According to LDA, a (10-10)-oriented rhombohedral AlZn2PdY4 surface (space group R-3m) (7.2 Å film) has a density of states within about 0.2 eV of the Fermi level of 0.954 states/eV per atom.
According to r2SCAN, a neutral Ti vacancy in tetragonal Cu2Ni5Ti (space group I4/mmm) (32-atom cell) has a mean outward shift of the defect site's first shell of neighbours of -0.070 Å and a largest shift of a host atom of 0.079 Å.